DFT results

| Compound | System | Functional | Remark | Result |
|---|---|---|---|---|
| rutile-structured TiO2 with 2 aluminum substituted for titanium and 1 missing oxygen atom per 16 formula units | single SQS, relaxed to zero stress, space group Cm, ideal rutile axes a ≤ b, single domain, 0 K, constant strain | r2SCAN+rVV10 with PBEsol's Born charges and ε∞ | this method missed its lab check; the cell is polar, so this may be a frozen ferroelectric's response; undoped rutile TiO2 comes out much too soft | isotropic average of the static dielectric tensor 158; static κ along the a axis 152; b-axis static dielectric constant 152; static dielectric constant along c 171 |
| tetragonal (P42/nmc) HfO2 with Ba on 6.25% of the cation sites and Mo on 6.25% of the cation sites | stress-free, one quasi-random Hf28Ba2Mo2O64 cell | DFT-LDA | the same calculation in r2SCAN+rVV10 missed its lab check; the tetragonal cell is distorted, and is tetragonal only on average | mean static relative permittivity at constant strain 37.0; lowest principal static dielectric constant at constant strain 24.2; second-largest principal static permittivity at constant strain 38.5; highest principal static k value at fixed strain 48.2 |
| HfO2:C (3.12 cat%) in the monoclinic P21/c phase | no applied stress, one SQS realization with cell contents Hf31CO64 | r2SCAN meta-GGA | - | mean static relative permittivity at constant strain 17.0; lowest principal static dielectric constant at constant strain 14.6; second-largest principal static permittivity at constant strain 17.7; highest principal static k value at fixed strain 18.7 |
| ZrO2 in the tetragonal P42/nmc phase with 6.25% lanthanum and 3.12% molybdenum substitution on the cation sublattice | no applied stress, one SQS realization with cell contents Zr29La2MoO64 | r2SCAN+rVV10 | this method missed its lab check | mean static relative permittivity at constant strain 38.5; lowest principal static dielectric constant at constant strain 24.0; second-largest principal static permittivity at constant strain 41.1; highest principal static k value at fixed strain 50.3 |
| HfO2 in the polar orthorhombic Pca2_1 structure with Al replacing 6.25% and Si replacing 3.12% of the cations, charge-balanced by vacancies on 1.56% of the O sites | no applied stress, one SQS realization with cell contents Hf29Al2SiO63 | DFT (PBEsol) | - | mean static relative permittivity at constant strain 27.2; static dielectric constant along the long a axis at fixed strain 20.0; static dielectric tensor component ε22 at constant strain 26.9; εcc(0) at fixed strain, c being the polar axis 34.6 |
| lanthanum-doped tetragonal HfO2 (space group P42/nmc) with La on 6.25% of its cation sites and compensating vacancies on 1.56% of its O sites | -3% biaxial strain relative to the polar phase's (001) plane, lowest-energy orientation for this phase, one Hf30La2O63 SQS cell | DFT-LDA | the same calculation in r2SCAN+rVV10 missed its lab check; the tetragonal cell is distorted, and is tetragonal only on average | mean static relative permittivity at constant strain 33.3; out-of-plane static permittivity at fixed strain, fourfold axis in plane 40.1; lowest principal static dielectric constant at constant strain 23.8; second-largest principal static permittivity at constant strain 30.8; highest principal static k value at fixed strain 45.4 |
| rutile-structured TiO2 with Ti-site Te substitution (2 in 8 f.u.) | single SQS, relaxed to zero stress, space group Cm, ideal rutile axes a ≤ b, single domain, 0 K, constant strain | DFT (PBEsol) | the same calculation in r2SCAN+rVV10 missed its lab check; a very soft mode makes the permittivity uncertain along one axis; the cell is polar, so this may be a frozen ferroelectric's response; undoped rutile TiO2 comes out much too soft | isotropic average of the static dielectric tensor 263; static κ along the a axis 317; b-axis static dielectric constant 317; static dielectric constant along c 156 |
| perovskite-type CaTiO3 in which scandium replaces 1 of the titanium atoms and fluorine replaces 1 of the oxygen atoms in 8 formula units | stress-free P1 cell, most stable ordering found, pseudocubic frame with a ≤ b ≤ c, single-domain state at 0 K, strain held fixed | DFT-LDA | the same calculation in r2SCAN+rVV10 missed its lab check; functionals disagree on how polar it is; the cell is polar, so this may be a frozen ferroelectric's response; r2SCAN+rVV10 overestimates undoped CaTiO3's permittivity | isotropic average of the static dielectric tensor 172; static κ along the a axis 105; b-axis static dielectric constant 211; static dielectric constant along c 201 |
| monoclinic (P21/c) ZrO2 with Si on 6.25% of the cation sites | clamped to the polar phase's (111) plane at 0% biaxial strain, in its own lowest orientation, one quasi-random Zr30Si2O64 cell | r2SCAN+rVV10 | not checked against measurements; the monoclinic phase is strongly distorted | mean static relative permittivity at constant strain 26.5; static out-of-plane κ at fixed strain, long axis ≈55° and twofold axis ≈55° from the film normal, normal within its acute angle 22.2; ⟨ε∞⟩ 4.76; lowest principal static dielectric constant at constant strain 17.6; second-largest principal static permittivity at constant strain 24.7; highest principal static k value at fixed strain 37.3 |
| Ca-substituted polar orthorhombic HfO2 with Ca on 6.25% of cation sites and 3.12% of the O sites vacant to compensate it | (111) film, +2% biaxial strain, one Hf30Ca2O62 SQS | r2SCAN+rVV10 | not checked against measurements | mean static relative permittivity at constant strain 23.7; through-thickness static dielectric constant at fixed strain 23.4; ⟨ε∞⟩ 4.60; static dielectric constant along the long a axis at fixed strain 20.5; static dielectric tensor component ε22 at constant strain 24.4; εcc(0) at fixed strain, c being the polar axis 26.2 |
| perovskite BaTiO3 with 1 Y_Ti and 1 Nb_Ti substitutions in 8 formula units | lowest-energy ordering found, stress-free Cm structure, pseudocubic setting with a ≤ b ≤ c, clamped single-domain response at 0 K | DFT-LDA | the same calculation in r2SCAN+rVV10 missed its lab check; the cell is polar, so this may be a frozen ferroelectric's response | isotropic average of the static dielectric tensor 55.1; static κ along the a axis 67.8; b-axis static dielectric constant 67.8; static dielectric constant along c 29.7 |
| P42/nmc tetragonal Hf0.5Zr0.5O2:(Ta,N), Ta on 3.12% of cation sites, N on 1.56% of anion sites | no applied stress, one SQS realization with cell contents Zr16Hf15TaO63N | HSE06 hybrid DFT | the same calculation in r2SCAN+rVV10 missed its lab check; functionals disagree widely | mean static relative permittivity at constant strain 68.1; lowest principal static dielectric constant at constant strain 18.6; second-largest principal static permittivity at constant strain 84.7; highest principal static k value at fixed strain 100.9 |
| rutile TiO2–GeO2 with (100) superlattice ordering | 7 cation layers alternating with 1, unstressed P2/m phase, parent rutile axes, single-domain state at 0 K, strain held fixed | DFT-LDA | the same calculation in r2SCAN+rVV10 missed its lab check; undoped rutile TiO2 comes out much too soft | isotropic average of the static dielectric tensor 140; static permittivity ε⊥ perpendicular to the layers 75.0; static κ along the a axis 75.0; b-axis static dielectric constant 101; static dielectric constant along c 245 |
| tetragonal (P42/nmc) HfO2 with Mg on 6.25% of the cation sites and compensating vacancies on 3.12% of the O sites | clamped to the polar phase's (001) plane at +2% biaxial strain, in its own lowest orientation, one quasi-random Hf30Mg2O62 cell | DFT-LDA | the same calculation in r2SCAN+rVV10 missed its lab check; the tetragonal cell is distorted, and is tetragonal only on average; linear only in small fields | mean static relative permittivity at constant strain 36.0; out-of-plane static permittivity at fixed strain, fourfold axis in plane 35.2; lowest principal static dielectric constant at constant strain 20.1; second-largest principal static permittivity at constant strain 35.2; highest principal static k value at fixed strain 52.6 |
| anatase TiO2 with 5 Ti replaced by Sn in a supercell of 8 formula units | stress-free P2 structure, one SQS configuration, indexed on the ideal anatase cell with a ≤ b, 0 K single-domain value at constant strain | DFT-LDA | the same calculation in r2SCAN+rVV10 missed its lab check | isotropic average of the static dielectric tensor 14.5; static κ along the a axis 15.5; b-axis static dielectric constant 15.5; static dielectric constant along c 12.5 |
| polar orthorhombic (Pca21) ZrO2 with uncompensated vacancies on 3.12% of the O sites | (111) film at -2% biaxial strain, Zr32O62 cell | DFT-LDA | not checked against measurements | mean static relative permittivity at constant strain 23.5; through-thickness static dielectric constant at fixed strain 24.8; ⟨ε∞⟩ 6.07; static dielectric constant along the long a axis at fixed strain 20.7; static dielectric tensor component ε22 at constant strain 24.8; εcc(0) at fixed strain, c being the polar axis 24.9 |